Computed values

Cr₃B₄ [Immm], ε_[001] = -2.4%, uniaxial
functional: GGA-PBEsol
density of states within about 0.2 eV of the Fermi level: 0.668 states/eV per atom
energy relative to the unstrained cell: 8.443 meV/atom
uniaxial stress, positive in tension: -14.46 GPa

MoW₃Nb [Fmm2], P = 2 GPa
functional: GGA-PBEsol
density of states within about 0.2 eV of the Fermi level: 0.446 states/eV per atom

PtNi₂Cd₆ [P3̄m1]
functional: GGA-PBEsol
density of states within about 0.2 eV of the Fermi level: 0.472 states/eV per atom

Au₄CoRu₄ [I4/mmm], under biaxial strain of -3.6% in the (100) plane
functional: LDA (VWN)
density of states within about 0.2 eV of the Fermi level: 1.206 states/eV per atom
spin polarisation near the Fermi level: -21.72 %
largest spin moment on one atom: 1.726 μB